First-principles data

Task: estimate the MACE-MPA-0 (machine-learned potential) result for the Fe-Co-Ni compound FeCoNi2 (space group Cm).
Answer: E_f 0.0 eV atom⁻¹

Q: What does LDA give for the Pt-Fe compound PtFe2 (space group C2/m) (remark: doubtful: it includes the strain energy of another functional's geometry)?
A: The E_f is 0.0 eV atom⁻¹.